Calculations on the (111) surface of VPd3 [Pm-3m] (4.4 Å film) with r²SCAN yield a magnetic moment per atom of 0.55 μ_B/atom. With r²SCAN+D3(BJ), we obtain for Sb_Se in triclinic TaHf₂S₄Se₂ [P-1, No. 2] (substitution level 1/8) a substitutional energy of 2.57 eV. With BEEF-vdW, we obtain for the (101) surface of tetragonal Ag₆Ba₂As₅ [I4/mmm, No. 139] (4.5 Å thick layer) (remark: doubtful: it includes the strain energy of another functional's geometry) an E_surf of 0.53 J/m2. Calculations on a (11-20)-oriented film of AlCu₂Co (thickness ≈ 8 Å) with HSE yield a computed energy band gap of 0.00 eV. With PBEsol+SOC, we obtain for the (110) surface of orthorhombic neptunium diantimonide (NpSb₂) [Cmce, No. 64] (4.3 Å thick layer) a D(E) averaged from about 0.4 eV below to about 0.4 eV above E_F of 1.916 states/eV per atom, a maximum spin magnetic moment on a single atom of 3.474 Bohr magnetons and a maximum absolute site-resolved orbital moment m_orb of 3.818 Bohr magnetons. Calculations on Mn_Sb in hexagonal Sc₄SbS₃ [P6₃/mmc, No. 194] (substitution level 1/6) with GGA-PBEsol (remark: doubtful) yield a substitutional energy of 3.26 eV. Calculations on orthorhombic PtPd₇Co [Imm2, No. 44] with GGA-PBEsol yield a mass per unit volume of 12.96 g/cm3, a nearest-neighbor distance averaged over all atoms of 2.676 Å, a length of lattice vector a of 3.831 Å, a cell parameter along the b axis of 8.171 Å, a unit cell dimension c of 8.178 Å and a mean Pt–neighbor distance (12 nearest neighbors) of 2.731 Å. Calculations on the (110) surface of tetragonal CoTi₄Zr [P4/mmm, No. 123] (8.4 Å thick layer) with GGA-PBEsol yield an E_surf of 1.87 J/m2.